{"formula": "tetragonal Mg2Cu5", "sg": "I4/mmm", "xc": "PET-MAD-S 1.6 (machine-learned potential)", "bulk modulus B0 [GPa]": 87}
{"formula": "Sb2Se2Te", "sg": "R-3m", "case": "+3% biaxial strain in the (0001) plane", "xc": "PET-OMAD-S+D3(BJ) (machine-learned potential)", "strain-induced change in total energy [meV/atom]": 8.015, "mean biaxial stress (tension positive) [GPa]": 1.463}
{"formula": "tetragonal NaCuClI", "sg": "P4/mmm", "xc": "MACE-MPA-0 (machine-learned potential)", "volume per atom [Å³ per atom]": 25.6}
{"formula": "tungsten disulphide", "case": "isolated sheet, in-plane εxx = εyy = +1%", "xc": "DFT (PBE)", "hole effective mass (harmonic mean over directions) [m_e]": 2.131, "strain-induced change in total energy [meV/atom]": 3.166, "mean in-plane 2D stress (positive = tensile) [N/m]": 1.675}
{"formula": "orthorhombic ordered Si0.5Ge0.25Sn0.25", "sg": "Pmm2", "case": "strained +1.5% in shear between [100] and [001]", "xc": "PBE0", "calculated minimum direct energy gap [eV]": 1.490}
{"formula": "tetragonal WNi", "sg": "P4/mmm", "case": "biaxial ε∥ = +1.6%, (001) plane", "xc": "DFT (PBEsol)", "DOS near EF (about ±0.2 eV) [states/eV per atom]": 0.863, "Fermi-surface average of vF [10⁵ m/s]": 4.201, "mean biaxial stress (tension positive) [GPa]": 6.481}
{"formula": "Pb2HgB2O6", "sg": "R-3m", "xc": "MACE-MPA-0 (machine-learned potential)", "polycrystalline shear modulus in the Voigt-Reuss-Hill approximation [GPa]": 9.23, "E_Hill [GPa]": 26.76, "elastic stiffness coefficient c11 [GPa]": 136.7, "elastic stiffness coefficient c12 [GPa]": 124.5, "elastic stiffness coefficient c13 [GPa]": 51.57, "elastic stiffness coefficient c33 [GPa]": 106.4}
{"formula": "orthorhombic Fe2Pt3Ni3", "sg": "Cmmm", "case": "uniaxial strain ε = +3% along [010]", "xc": "revPBE", "DOS near EF (about ±0.2 eV) [states/eV per atom]": 0.794, "spin polarisation in the vicinity of the Fermi level [%]": -55.38, "maximum spin magnetic moment on a single atom [μ_B]": 3.180}
{"formula": "La2ScAlO6", "sg": "R-3", "case": "-1.6% biaxial strain in the (0001) plane", "xc": "BLYP", "calculated energy band gap [eV]": 4.49}
{"formula": "hexagonal Lu2F3Cl3", "sg": "P-6m2", "xc": "DFT (PBEsol)", "remark": "doubtful", "average nearest-neighbor distance [Å]": 2.471}
{"formula": "rhombohedral HfTa2WC4", "sg": "R3m", "xc": "DFT (PBE)", "DOS near EF (about ±0.2 eV) [states/eV per atom]": 0.301}
{"formula": "tetragonal CoPd3", "sg": "P4/mmm", "case": "under 16 GPa pressure", "experimental value": "CoPd3 (phase not stated) at ambient pressure: ordered moment = 2 μB (for Co, neutron diffraction)", "xc": "DFT-LDA", "DOS near EF (about ±0.2 eV) [states/eV per atom]": 0.975, "Fermi-surface average of vF [10⁵ m/s]": 3.757, "spin polarisation in the vicinity of the Fermi level [%]": -38.56, "maximum spin magnetic moment on a single atom [μ_B]": 1.909}